First-principles data

With r2SCAN, we obtain for IrPtO4 (Cmmm, orthorhombic) (remark: doubtful: the cells may be in different spin or electronic states, so their differences needn't come from the stated change) a density of states within about 0.4 eV of the Fermi level of 0.497 states/eV per atom and a highest zone-centre vibration of the computed cell of 770.7 cm⁻¹.
With r²SCAN+D3(BJ)-ATM, we obtain for ordered Ba0.5Sr0.5La2ZnO5 (I422, tetragonal) a formation energy of -3.10 eV per atom.
Calculations on RaPbSO6 (P312) with PBEsol yield a lowest optical phonon at the zone centre (negative if imaginary) of 69.48 cm⁻¹, a mean electronic relative permittivity of 4.367 and a long-wavelength refractive index (mean over directions) of 2.090.
Calculations on TiSnPtSe6 (P312, trigonal) with optB88-vdW yield a volume of 25.0 Å³ per atom.